Q: What does HSE06 give for a neutral missing Ge atom (site 3 of 3) in monoclinic Ge5Se6 (space group C2/m) (supercell of 33 atoms)?
A: The DOS within ~0.4 eV of EF is 0.349 states/eV per atom.

Q: What does r2SCAN+SOC give for a neutral missing Sn atom (next to 2 Ge and 2 Si) in monoclinic Sn3Ge4Si5 (space group Cm) (supercell of 24 atoms)?
A: The DOS within ~0.4 eV of EF is 0.175 states/eV per atom.

Task: estimate the PBEsol result for Sn substituting for In in Cu3In (space group P63/mmc) (1 in 6).
Answer: DOS within ~0.4 eV of EF 0.314 states/eV per atom

Task: estimate the mBEEF result for Ca2RhPd3Ge4 (space group P-4m2).
Answer: DOS within ~0.4 eV of EF 0.430 states/eV per atom

Q: What does optPBE-vdW give for substitutional Sn on the Si site (site 4 of 4) in rhombohedral WSi4C5 (space group R3m) (1 in every 16 substituted) (remark: doubtful: the cells may differ in a second way, such as a distortion that only some of them made, so their differences needn't come from the stated change)?
A: The DOS within ~0.4 eV of EF is 0.232 states/eV per atom.

Q: What does PBEsol give for tetragonal CaNi4Si6 (space group I-42m)?
A: The DOS within ~0.4 eV of EF is 0.355 states/eV per atom.

Q: What does HSE03 give for F substituting for N (6-fold site) in W2N3 (space group P63/mmc) (16.7% F)?
A: The DOS within ~0.4 eV of EF is 0.385 states/eV per atom.

Q: What does r2SCAN give for a neutral missing Pd atom (site 1 of 3) in orthorhombic La2Pd4GaAl3 (space group C222) (supercell of 30 atoms)?
A: The DOS within ~0.4 eV of EF is 0.568 states/eV per atom.

Task: estimate the OFR2 result for tetragonal ordered CdS0.2Te0.8 (space group I4/m).
Answer: DOS within ~0.4 eV of EF 0.355 states/eV per atom

Q: What does PBEsol give for FeAg6Cu2 (space group Fmmm)?
A: The DOS within ~0.4 eV of EF is 0.642 states/eV per atom, the spin polarisation in the vicinity of the Fermi level is -58.19 % and the maximum site-projected spin moment is 2.895 μ_B.

Task: estimate the HISS result for substitutional Zr on the Ti site in tetragonal TiWNiCu (space group P4mm) (25% Zr substitution) (remark: doubtful: the cells may differ in a second way, such as a distortion that only some of them made, so their differences needn't come from the stated change).
Answer: DOS within ~0.4 eV of EF 0.433 states/eV per atom, spin polarisation in the vicinity of the Fermi level 8.95 %, net μ_spin per cell 5.415 μ_B and maximum site-projected spin moment 0.893 μ_B

Task: estimate the N12 result for Nb substituting for Ta (site 3 of 5) in Ta5Ti3C8 (space group R3m) (20% Nb).
Answer: DOS within ~0.4 eV of EF 0.305 states/eV per atom

Task: estimate the HSE06 result for a neutral missing Sb atom in trigonal Pd2AuSnSb (space group P3m1) (supercell of 30 atoms).
Answer: DOS within ~0.4 eV of EF 0.282 states/eV per atom

Q: What does HSE06 give for a neutral Pt interstitial in CaPt2B2C (space group I4/mmm) (30-atom cell)?
A: The DOS within ~0.4 eV of EF is 0.139 states/eV per atom.

Q: What does PBEsol give for Ta14MoW (space group Cmmm)?
A: The DOS within ~0.4 eV of EF is 1.202 states/eV per atom and the enthalpy of mixing ΔH_mix from the Cmmm end members Ta7Mo and Ta7W is 0.393 meV/atom.

Q: What does HSE06 give for Te substituting for P in Ti2PBi (space group P63/mmc) (1 in 8)?
A: The DOS within ~0.4 eV of EF is 0.346 states/eV per atom.

Q: What does r2SCAN+rVV10 give for substitutional Ga on the Pt site (4-fold site) in tetragonal La2IrPt3Si4 (space group P-4m2) (1 in every 12 substituted)?
A: The DOS within ~0.4 eV of EF is 0.438 states/eV per atom.

Q: What does HSE06 give for Sb substituting for Si in Ge8SiC (space group Imm2) (1 in 5)?
A: The DOS within ~0.4 eV of EF is 0.098 states/eV per atom.

Q: What does r2SCAN give for NbMo3Co3 (space group P-6m2)?
A: The DOS within ~0.4 eV of EF is 0.980 states/eV per atom, the Hill-averaged shear modulus GH is 134.1 GPa, the E_VRH is 344.9 GPa, the enthalpy of mixing ΔH_mix from the P6/mmm end members Mo4Co3 and Nb4Co3 is -32.02 meV/atom, the isotropic Poisson ratio (VRH) is 0.286 and the polycrystalline longitudinal sound velocity is 6.740 km/s.

Q: What does HSE03 give for a neutral O interstitial in Pt5Ag3 (space group Cm) (32-atom cell)?
A: The DOS within ~0.4 eV of EF is 0.550 states/eV per atom.

Q: What does optPBE-vdW give for substitutional Nb on the Ge site in A15 Mo3Ge (25% Nb substitution)?
A: The DOS within ~0.4 eV of EF is 0.592 states/eV per atom.

Task: estimate the MGGAC result for Sc3SbTe2 (space group C2/c).
Answer: DOS within ~0.4 eV of EF 0.607 states/eV per atom

Task: estimate the PBEsol result for a neutral Ta antisite on the W site (site 2 of 2) in orthorhombic Ti2TaW3N6 (space group Pmm2) (supercell of 24 atoms).
Answer: DOS within ~0.4 eV of EF 0.129 states/eV per atom

Q: What does HSE06 give for ZrNbCN (space group P4mm)?
A: The DOS within ~0.4 eV of EF is 0.277 states/eV per atom.

Q: What does HISS give for 1T-TiSe2?
A: The DOS within ~0.4 eV of EF is 0.081 states/eV per atom.

Task: estimate the r2SCAN result for rhombohedral Hf2GaC (space group R-3m).
Answer: DOS within ~0.4 eV of EF 0.280 states/eV per atom

Q: What does r2SCAN+SOC give for hexagonal RuB (space group P-6m2)?
A: The DOS within ~0.4 eV of EF is 0.285 states/eV per atom.

Q: What does PBEsol give for LaCe2In2 (space group Imm2)?
A: The DOS within ~0.4 eV of EF is 2.669 states/eV per atom, the spin polarisation in the vicinity of the Fermi level is 36.69 % and the maximum site-projected spin moment is 0.642 μ_B.

Task: estimate the rVV10 result for orthorhombic Ru4SeCl9Br2 (space group Pmm2) (widely separated impurity pair).
Answer: DOS within ~0.4 eV of EF 0.701 states/eV per atom and E_int of the pair (< 0 for attraction) 0.073 eV

Task: estimate the LDA result for a neutral Cu antisite on the Ni site in tetragonal YNiCuSi2 (space group I-4m2) (supercell of 25 atoms).
Answer: DOS within ~0.4 eV of EF 0.363 states/eV per atom

Task: estimate the HSE06 result for Sr2Rh2Ga3 (space group C2/m).
Answer: DOS within ~0.4 eV of EF 0.339 states/eV per atom

Q: What does HSE06 give for Zr substituting for Pd in Pd (space group Fm-3m) (1 in 27)?
A: The DOS within ~0.4 eV of EF is 1.139 states/eV per atom.